Calculated properties

Compound  Case  Method  Remark  ⁶⁹Ga quadrupolar coupling constant CQ [MHz]  ∫(ρ↑ − ρ↓) dV over the atom's Voronoi cell [electrons]
wurtzite GaN  Mn_Ga–V_Ga, charge +1, spin 2, about C1 symmetry, nucleus: Ga with 4 N at 1.93 to 1.94 Å, 4.53 Å from the atom with the most spin  PBEsol on HSE06 geometries  a state with opposed spins is lower; the ground state is unsure  7.70  0.001